IrCoCu2Al4 intermetallic (P4mm) | r²SCAN | density of states within about 0.4 eV of the Fermi energy: 0.206 states/eV per atom | spin polarization P close to the Fermi level: 23.42 % | largest local spin magnetic moment μ_spin: 0.919 Bohr magnetons